Calculated properties

cubic SrF2 (Fm-3m), (110) surface, 10.2 Å film
functional: SevenNet-0 (machine-learned potential)
surface energy γ: 0.63 J/m²
lab value: SrF2 (fluorite, Fm-3m): surface energy 0.26 J/m² (controlled cleavage)

Ga5As4Sb (R3m), (11-20) surface, 6.2 Å film
functional: DFT-PBEsol
remark: doubtful: it includes the strain energy of another functional's geometry
surface energy γ: 0.68 J/m²

HgZnSeTe (11-20) (P3m1, trigonal), 4.3 Å thick film
functional: DFT-PBEsol
surface energy γ: 0.20 J/m²

Z phase (NbCrN), (100)-oriented surface, 4.5 Å thick film
functional: DFT-PBE
remark: doubtful
surface energy γ: 3.03 J/m²

rock-salt strontium sulfide (001) (Fm-3m, cubic), 9.0 Å thick film
functional: DFT (r2SCAN)
remark: doubtful: it includes the strain energy of another functional's geometry
surface energy γ: 0.45 J/m²

LaRhSi3 (100) (I4mm, tetragonal), 8.5 Å thick film
functional: rev-vdW-DF2
remark: doubtful: it includes the strain energy of another functional's geometry
surface energy γ: 1.35 J/m²

CdSnSbBi (11-20) (R3m, rhombohedral), 7.0 Å thick film
functional: DFT-PBEsol
surface energy γ: 0.40 J/m²

wurtzite zinc selenide (10-10), 14.0 Å thick film
functional: PBE+D3(BJ)
remark: doubtful: it includes the strain energy of another functional's geometry
surface energy γ: 0.50 J/m²
lab value: ZnSe (F-43m): surface energy 0.6 J/m² ((110) face, fracture energy, fracture experiments)

nickel monosilicide (100) (Pmmn, orthorhombic), 7.4 Å thick film
functional: DFT-PBEsol
surface energy γ: 1.82 J/m²

nickeline (nickel arsenide) (P6_3/mmc, hexagonal), (11-20)-oriented surface, 3.6 Å thick film
functional: DFT-PBE
surface energy γ: 0.55 J/m²

GaAlN2 (010) (Pmc2_1, orthorhombic), 11.0 Å thick film
functional: DFT-PBE
surface energy γ: 1.63 J/m²

BP (R-3m), (11-20) surface, 8.1 Å film
functional: r2SCAN+D3(BJ)-ATM
surface energy γ: 2.30 J/m²

indium monotelluride (110) (C2/m, monoclinic), 8.3 Å thick film
functional: DFT-PBE
remark: doubtful: it includes the strain energy of another functional's geometry
surface energy γ: 0.07 J/m²

SrAgCoAs2 (100) (P4/nmm, tetragonal), 4.4 Å thick film
functional: DFT-PBE
surface energy γ: 0.70 J/m²

TiTaSiGe (100) (Pmn2_1, orthorhombic), 3.5 Å thick film
functional: DFT-PBE
surface energy γ: 1.70 J/m²

Ba2Li2CS (11-20) (P-6m2, hexagonal), 8.3 Å thick film
functional: DFT (LDA)
remark: doubtful: it includes the strain energy of another functional's geometry
surface energy γ: 0.56 J/m²

MgZnO2 (11-20) (R-3m, rhombohedral), 7.5 Å thick film
functional: DFT-PBE
remark: doubtful: it includes the strain energy of another functional's geometry
surface energy γ: 1.80 J/m²

gold(III) oxide (010) (Fdd2, orthorhombic), 12.8 Å thick film
functional: DFT-PBEsol
surface energy γ: 1.32 J/m²

In2PSb (11-20) (R3m, rhombohedral), 6.6 Å thick film
functional: DFT-PBEsol
surface energy γ: 0.51 J/m²

MnFeGe4 (100) (I422, tetragonal), 5.8 Å thick film
functional: PET-OMat-S (machine-learned potential)
surface energy γ: 1.07 J/m²

beta-tin-type InSb (I-4m2), (100) surface, 11.6 Å film
functional: PET-MAD-S 1.6 (machine-learned potential)
surface energy γ: 0.34 J/m²

rock-salt lead selenide (001), 12.3 Å thick film
functional: PET-OMat-S (machine-learned potential)
surface energy γ: 0.13 J/m²

Cu (Fm-3m), (001) surface, 8.9 Å film
functional: EAM (force field)
surface energy γ: 1.29 J/m²
lab value: Cu (Fm-3m): mean surface energy 1.65 J/m² (solid-vapor)

ferroelectric orthorhombic zirconia (010), 15.2 Å thick film
functional: DFT (r2SCAN)
surface energy γ: 1.93 J/m²
lab value: ZrO2 (phase not stated): mean surface energy 0.6 J/m²

indium nitride (11-20), 5.3 Å thick film
functional: DFT-PBE
remark: doubtful: it includes the strain energy of another functional's geometry
surface energy γ: 1.33 J/m²

baddeleyite-type TiO2 (P21/c), (001) surface, 9.9 Å film
functional: LDA+U
remark: doubtful: it includes the strain energy of another functional's geometry
surface energy γ: 1.70 J/m²
lab value: TiO2 (rutile, P42/mnm): mean surface energy 2.2 J/m² (anhydrous surface)

TaTe4 (P4/mcc), (110) surface, 9.2 Å film
functional: DFT-PBEsol
surface energy γ: 0.23 J/m²

ZrTiNiSi3 (010) (Amm2, orthorhombic), 3.7 Å thick film
functional: DFT (r2SCAN)
remark: doubtful: it includes the strain energy of another functional's geometry
surface energy γ: 1.61 J/m²

tantalum arsenide (100) (I4_1md, tetragonal), 5.1 Å thick film
functional: PET-OMAD-S (machine-learned potential)
surface energy γ: 2.46 J/m²

Ga3P2As (Imm2), (100) surface, 3.9 Å film
functional: DFT-PBEsol
surface energy γ: 0.65 J/m²

orthorhombic platinum silicide (100) (Pnma, orthorhombic), 11.3 Å thick film
functional: DFT-PBE
surface energy γ: 1.44 J/m²

AgCuIn6 (C2/m), (110) surface, 7.8 Å film
functional: DFT-PBEsol
surface energy γ: 0.48 J/m²